First-principles data

| formula | symmetry | functional | plasma frequency [eV] | rms Fermi velocity [×10⁵ m/s] | resistivity times mean free path [×10⁻¹⁶ Ω m²] | lowest plasma frequency [eV] | highest plasma frequency [eV] | resistivity times mean free path along best axis [×10⁻¹⁶ Ω m²] |
|---|---|---|---|---|---|---|---|---|
| Ca₃Pd₈Pt | R3̄m, #166 | r2SCAN meta-GGA | 3.10 | 3.05 | 17.9 | 2.44 | 3.38 | 14.8 |
| Ho₅In₃ | P6₃/mcm, #193 | r2SCAN meta-GGA | 1.73 | 1.61 | 30.9 | 1.67 | 1.84 | 27.4 |